Calculated properties

crystal & case & theory & remark & result \\
\hline
α-cristobalite SiO2(101) with 4.9 single silanols per nm² & band of the symmetric C-H stretch of CH3 bonded to O (2 modes per cell) at the reacting site after the step O-Hf(OMe)3* + H2O → O-Hf(OH)(OMe)2* + MeOH (earlier: Hf(OMe)4 monomer binds at O-H and loses OMe as MeOH), 1.6 nm² cell & DFT (PBEsol) & the product may have lower forms & average length of the bonds undergoing the stretching vibration 1.106 angstrom \\
amorphous Si₃N₄ with 4.3 NH₂/nm² and 4.3 NH/nm² & band of the symmetric N-H stretch of NH2 bonded to Si (the lower in wavenumber of 2 such; one mode per cell) at the reacting site after the step N-H* + SiMe3(NMe2) → N-SiMe3* + HNMe2, 1.2 nm² surface cell & r2SCAN+rVV10 & one small patch, and a learned potential made the glass; the product may have lower forms & average length of the bonds undergoing the stretching vibration 1.016 angstrom; k∥ (Cartesian, interatomic, along the bond) 40.6 eV/Å² \\